HSE06 predicts that the V_{Sc}⁰ defect (site 2 of 3) in Cu4Sc3Y (P4/mmm) (32-atom supercell, elemental reference states) (remark: doubtful: it includes the strain energy of another functional's geometry) has a formation energy E_f of 1.96 eV. rVV10 predicts that the V_{W}⁰ defect (site 1 of 2) in MoW2NbSe8 (Cm) (24-atom supercell, elemental reference states) has a formation energy E_f of 2.95 eV. r2SCAN+rVV10 predicts that the V_{Cr}⁰ defect in Cr2ZnTe4 (Fd-3m) (28-atom supercell, elemental reference states) (remark: doubtful: it includes the strain energy of another functional's geometry) has a formation energy E_f of 2.70 eV. HSE06 gives the Hg_{Ca}⁰ defect in HgCaSrP2 (Cmc2_1) (30-atom supercell, elemental reference states) (remark: doubtful: it includes the strain energy of another functional's geometry) a formation energy E_f of 3.26 eV. r2SCAN predicts that the V_{In}⁰ defect in InAuHf (I4/mmm) (30-atom supercell, elemental reference states) has a formation energy E_f of 1.43 eV. SevenNet-l3i5 (machine-learned potential) gives a neutral Ag-on-Sc antisite (14-fold site) in Sc4Ag2ZnAl (R-3m) (32-atom cell, from the pure elements) a formation energy E_f of 0.46 eV. PBEsol gives the S_{i}⁰ defect in ZnGaInO4 (R3m) (28-atom supercell, elemental reference states) a formation energy E_f of 3.90 eV. LDA gives the V_{I}⁰ defect (next to 1 K, 3 Rb and 2 Tl) in TlKRb2I4 (P2/m) (32-atom supercell, elemental reference states) (remark: doubtful: it includes the strain energy of another functional's geometry) a formation energy E_f of 3.80 eV. PBEsol gives a neutral Ni vacancy in LiZrNiIn (F-43m) (32-atom cell, from the pure elements) a formation energy E_f of 2.65 eV. r2SCAN gives the Zr_{Cr}⁰ defect in CrZrGe (P31m) (27-atom supercell, elemental reference states) a formation energy E_f of -0.14 eV. HSE06 predicts that the Cu_{i}⁰ defect in Al3Ga4Sb7 (R3) (28-atom supercell, elemental reference states) (remark: doubtful: it includes the strain energy of another functional's geometry) has a formation energy E_f of 1.79 eV. SevenNet-0 (machine-learned potential) predicts that a neutral Sc vacancy in Sc2IrCo (P4/mmm) (32-atom cell, from the pure elements) has a formation energy E_f of 3.58 eV.